DFT results

* α-Al2O3(0001), initially bare, with O replaced by 2 F at 10.2 per nm², recoil ejection of AlF from the surface, Al at z_top − 2.74 Å (z_top = highest atom), AlF kicked as one unit along the outward normal with its shared ligands, bonded to the surface via 1 Al-O, 3 Al-F and 1 F-Al, A = 1.37 nm², T = 0 K, 19.17 eV recoil, single trajectory, fragment = kicked atoms + ligands that went with them − any that came off: r2SCAN molecular dynamics M_frag (atomic spheres) at 6.04 fs 0.00 μ_B, M_frag (atomic spheres) at 12.22 fs 0.00 μ_B, M_frag (atomic spheres) at 18.79 fs 0.00 μ_B, M_frag (atomic spheres) at 26.94 fs 0.00 μ_B, M_frag (atomic spheres) at 37.43 fs 0.00 μ_B, M_frag (atomic spheres) at 51.76 fs 0.00 μ_B